Al2SiO5 in Pnnm by RS-DDH -> computed max. energy gap near E_F 8.768 eV, computed E_gap (HOMO-LUMO) 8.768 eV; vs measured: band gap 9.2 eV (andalusite, 300 K, normal-incidence specular reflectance)